Calculated properties

Formula  Method  Ru-C bond length of the adsorbed species [Å]  C-O bond length of the adsorbed species [Å]  max. Ru-Cl bond length (adsorbate) [Å]
Al/Ru-terminated RuAl(110) with adsorbed RuCl2(CO)  rev-vdW-DF2  1.96  1.24  2.48